DFT results

We ran HSE06 ΔSCF on r2SCAN+rVV10 geometries on a Cl atom (bonded to B; accepting an H bond from N; one of 2 alike) of intact adsorbed BCl3 on AlN(10-10), with one NH2 on each top Al and one H on each top N (coverage 1.08 per nm²) (remark: not checked against measurements) and found that its ΔBE(Cl 2p3/2) vs. Cl bonded to B in BCl3(g) is -3.52 eV.
We ran DFT (LDA) on t-Hf0.5Zr0.5O2 (space group P42/nmc) with 1.56% of the anion sites occupied by Se (cell and ions relaxed to zero stress, single Hf16Zr16O63Se SQS cell) (remark: not checked against measurements; the tetragonal cell is distorted, and is tetragonal only on average) and found that its shortest cell edge in the pseudocubic setting is 5.053 Å, its pseudocubic lattice parameter b_pc, with a_pc ≤ b_pc ≤ c_pc is 5.069 Å and its longest pseudocubic lattice parameter is 5.159 Å.
We ran r2SCAN + transition-state theory with a kT/h prefactor on an In dangling-bond defect (2 As + 2 O backbonds) at the Al2O3/InAs(001) interface with In termination (1.0 Å into the InAs from interface 1, the upper cation-terminated (001) face of InAs against Al2O3, total charge +1, reaction: In-H + H in a bond of the channel → bare In + H2) (remark: one path at one site in one model; the bonds that change differ from those named; may include a change elsewhere in the stack; not checked against measurements) and found that its log10 of the zero-point-energy-corrected forward reaction frequency in Hz (s⁻¹) at 125 °C is 6.7, its log10 of the zero-point-energy-corrected forward reaction frequency in Hz (s⁻¹) at 400 °C is 9.5, its log10 k_−1 (k_−1 in s⁻¹, reverse step, ZPE-corrected) at 125 °C is -5.7 and its log10 k_−1 (k_−1 in s⁻¹, reverse step, ZPE-corrected) at 400 °C is 2.1.
When the gas-phase formation of In(CH3O)3 and HCl from In(CH3O)2Cl and CH3OH by protonolysis is calculated with r2SCAN-D4//ωB97X-D3(BJ), the ΔH_r(T = 298 K) is 91.7 kJ mol⁻¹.
When an isolated 1.07 nm thick (11-20) slab of Al-Ir compound Al3Ir (space group P63/mmc) (at 300 K, for charge transport in the [0001] direction in a slab of 5 atomic planes) is calculated with PBEsol + non-self-consistent spin-orbit coupling on rescaled r2SCAN geometries (remark: not checked against measurements), the ballistic conductance per unit width is 3.45 G₀/nm, the ballistic conductance normalised to cross-sectional area is 0.250 ×10¹⁵ S/m², the ballistic conductance per unit area normalised by its bulk value is 0.662 and the conductivity relative to bulk at the same constant relaxation time is 0.487.
When ZrO2 in the polar orthorhombic Pca2_1 phase ((011)-oriented film under +2% epitaxial (biaxial) strain, coherent switching by the shift-across (SA) path through Pbcm) is calculated with r2SCAN+rVV10, the volume per cation at the transition state is 33.70 Å^3 and the theoretical bandgap energy (at the transition state) is 4.45 eV.
We ran r2SCAN with HSE06 band edges on the W_Zn defect in Zn4SeS3 (space group P-43m) (atomically ordered alloy) (remark: such peaks were too low in GaN) and found that its luminescence peak if a centre of charge +1 captures a hole radiatively is 1.01 eV.
We ran PBEsol on r2SCAN geometries on Zn_i in Si-rich a-SiN:H with 13 at.% H (total charge 0, sample mean over the set of cells) (remark: not checked against measurements; the glass is a bond-switching model; a lower path may be missing) and found that its ΔE‡ for 10 Å migration from the lowest-energy site is 1.81 eV.
When the reaction Co(iPr-amd)2* → Co(iPr-amd)* + iPr-amd* on Si-terminated CoSi2(111) precovered with 4.0 I per nm² (1.49 nm² cell, iPr-amd: N,N'-diisopropylacetamidinate) is calculated with optB88-vdW//rev-vdW-DF2 (remark: the same calculation in rev-vdW-DF2 missed its lab check on clean surfaces' barriers; a lower path may have been missed; any barrier to entering the layer is left out), the E_a,app (from the gas-phase reactant) is -0.31 eV.
When vacancy-compensated Al-doped Pca2₁ ZrO2, Al on 12.5% of cation sites and vacancies on 3.12% of O sites (epitaxially strained to the (001) plane of the polar phase at +2% biaxial strain, in its own lowest-energy orientation, single Zr28Al4O62 SQS) is calculated with r2SCAN+rVV10 (remark: the best-oriented polar phase is strongly distorted), the mean Al charge state from Bader partitioning, positive for electron loss is 2.59 e, the mean Zr charge state from Bader partitioning, positive for electron loss is 2.68 e and the mean O charge state from Bader partitioning, positive for electron loss is -1.38 e.
When 2H-WSe2 (P63/mmc) with Br on 1.56% of the Se sites (5.0×10²⁰ cm⁻³) (bulk layered crystal, periodic array of neutral dopants, at the undoped r2SCAN+rVV10 lattice, no spin-orbit coupling) is calculated with LAK on r2SCAN+rVV10 geometries (remark: the same calculation in HSE06 missed its lab check), the m*_e,opt of the undoped host in the RBA at matched carrier density is 0.557 mₑ and the unscreened Drude plasma frequency of the pure host with equivalent rigid-band electron doping is 1.12 eV.
We ran r2SCAN with HSE06 band edges on the Cd_Ga defect in gallium aluminum phosphide (Ga3AlP4) (space group P-43m) (ordered alloy, chemical potentials referenced to the elemental phases) (remark: not checked against measurements) and found that its ΔH_f (E_F = E_VBM + E_g/2) is 1.08 eV and its thermodynamically stable charge state at E_F = E_VBM + E_g/2 is -1 e.
When an O atom (bonded to 3 Ga; 3.78 Å from the defect) at an O vacancy holding one H (charge +1; as H on metal; the missing O was bonded to 1 In and 3 Ga; nearest metals Ga at 1.9 Å, Ga at 2.1 Å, Ga at 2.5 Å, In at 2.5 Å and Ga at 3.2 Å) in amorphous In-Ga-Zn-O (In:Ga:Zn = 1:4:1) is calculated with DFT-r2SCAN (remark: not checked against measurements; a learned potential made the glass; without the cell's charged background, about 0.2 eV higher per unit of positive charge; with the core hole its sign may differ), the initial-state contribution to the O 1s binding energy shift from the average over O atoms in the defect-free film is -0.09 eV and the defect-induced initial-state shift in the O 1s binding energy of the same atom is 0.04 eV.
When a Zn atom (neighbours O at 1.94, 1.95, 1.97 and 2.06 Å; nearest metal In at 3.06 Å; 2.56 Å from the defect) at an O vacancy with one H 2.1 Å away (charge 0; as H on metal; the missing O was bonded to 2 In, 1 Ga and 1 Zn; the metals nearest to the vacant site are In at 1.7 Å, In at 1.8 Å, Ga at 2.5 Å, Zn at 2.6 Å and Zn at 3.2 Å) in amorphous In-Ga-Zn-O (In:Ga:Zn = 2:1:3) is calculated with LAK on r2SCAN geometries (remark: not checked against measurements; a learned potential made the glass; the isotropic part lacks core polarization; this form is never the stable one in HSE06), the isotropic ⁶⁷Zn hyperfine coupling constant is -9.2 MHz, the ⁶⁷Zn hyperfine principal value (smallest in magnitude) is -7.9 MHz, the ⁶⁷Zn hyperfine principal value (intermediate in magnitude) is -9.8 MHz and the largest-magnitude principal component of the zinc-67 hyperfine interaction is -9.9 MHz.
When the band of the bend of OH bonded to Mg and Si (one mode per cell) at the reacting site after the step O-SiMe3* + MgCp2 → O-Mg(C5H5)* + Si(C5H5)Me3 (earlier: SiMe3(NMe2) binds at O-H and loses NMe2 as HNMe2) on α-cristobalite SiO2(101) with 4.9 single silanols per nm² (1.6 nm² cell) is calculated with r2SCAN+rVV10 (remark: not checked against measurements; the product may have lower forms), the surface-normal component of the infrared intensity per cell is 68 km/mol.
When the Te_Se defect in As2Se3 (space group C2/m) (4i site, CN = 3 (As), d_avg = 2.62 Å, optimal growth limit for incorporation, with μ_Te − μ_Te(elemental) = -0.01 eV and μ_Se − μ_Se(elemental) = -0.2 eV) is calculated with r2SCAN+rVV10 with HSE06 band edges (remark: not checked against measurements), the defect formation energy at the valence band maximum (q = +2) is 0.33 eV.
When the Ir_Nb defect in niobium nitride (Nb4N3) (space group I4/mmm) (most stable of the symmetry-inequivalent sites) is calculated with DFT-r2SCAN (remark: not checked against measurements), the Ir impurity formation energy, referenced to bulk Ir and bulk Nb is 3.19 eV.
When He_i diffusion in iridium oxide (IrO2) (space group P42/mnm) (direction of minimum diffusivity, lying in the (001) plane) is calculated with RPBE + harmonic transition-state theory on rescaled r2SCAN geometries and vibrations (remark: not checked against measurements; rough, as the barrier is comparable to kT), the log10 of the diffusion coefficient in m²/s at 100 °C is -27.2, the log10 of the diffusion coefficient in m²/s at 400 °C is -18.0, the log10 of the diffusion coefficient in m²/s at 800 °C is -13.8, the activation energy for diffusion from the Arrhenius slope at 400 °C is 1.51 eV and the log₁₀[D₀/(m² s⁻¹)] at 400 °C is -6.7.
We ran DFT-r2SCAN on the Ti_Hf–Li_i pair in monoclinic HfO2 (N↑ − N↓ equivalent to 0 μB at q = +1 and 1 μB at q = 0) (remark: such barriers missed their lab check, and real ones can be far lower) and found that its Marcus barrier for electron capture in charge state +1 is 0.16 eV.
When the reaction TiCpCl3* → Ti(cyclo[CCHCHCHCH])Cl3* + H* on Si-terminated C54-TiSi2(111) precovered with 3.3 (Cp) per nm² (1.82 nm² cell) is calculated with RPBE//rev-vdW-DF2 (remark: a lower path may have been missed), the E_a,app (from the gas-phase reactant) is 3.38 eV.
When an O atom (bonded to 1 Ga and 2 Zn; 2.91 Å from the defect) at an O vacancy with one H 2.9 Å away (charge -1; as H on metal; the missing O was bonded to 4 Zn; the metals nearest to the vacant site are Zn at 1.1 Å, Zn at 1.6 Å, Zn at 2.2 Å, Zn at 3.2 Å and Zn at 3.3 Å) in amorphous In-Ga-Zn-O (In:Ga:Zn = 1:1:4) is calculated with DFT-r2SCAN (remark: such values missed their lab check; a learned potential made the glass; metals trap two of the electrons, and in HSE06 such forms are almost never as stable as charge +1; includes a lasting rearrangement of the glass), the C_Q (e²qQ/h) of ¹⁷O is -4.77 MHz and the quadrupolar asymmetry is 0.34.
We ran DFT-r2SCAN on an O vacancy with added N near the interface of monoclinic HfO2(001) on amorphous SiO2 (d = 0.8 Å from interface 2 into m-HfO2) (remark: one site in one model; shallow levels aren't counted; the passivant doesn't stay bonded at the defect; includes a wider rearrangement of the stack) and found that its thermodynamically stable charge state at E_F = E_VBM of monoclinic HfO2 is 4 e and its stable q for E_F = CBM of monoclinic HfO2 is -1 e.
We ran DFT-r2SCAN on bromine trapped by the ruthenium vacancy in ruthenium silicide (RuSi) (space group Pm-3m) (Br coordinated by 8 Si and 4 Ru) (remark: not checked against measurements; the small cell strains the interstitial, raising its energy) and found that its ZPE-uncorrected E_bind(Br_i–vacancy) with attraction taken as positive is 4.92 eV and its interstitial Br–vacancy binding energy including zero-point energy (positive = attractive) is 4.94 eV.
We ran DFT-HSE06 on the W_Ga defect in gallium nitride (GaN) (charge state +1, S = 1, approximately C_3v symmetry) and found that its net unpaired spin on all gallium atoms combined is 0.18 electrons, its net unpaired spin on all nitrogen atoms combined is 0.36 electrons and its net unpaired spin on all tungsten atoms combined is 1.46 electrons.